Within rev-vdW-DF2, CH3OH(ads) on Ru(10-15) at a preadsorbed dmpd coverage of 1.2 nm⁻² (1.69 nm² cell, dmpd: 2,4-dimethylpentadienyl) is found to have a shortest O–Ru bond length between adsorbate and surface of 2.24 Å, an intramolecular C–H bond length of the adsorbed species of 1.10 Å, an intramolecular C–O bond length of the adsorbed species of 1.45 Å and an intramolecular O–H bond length of the adsorbed species of 1.00 Å.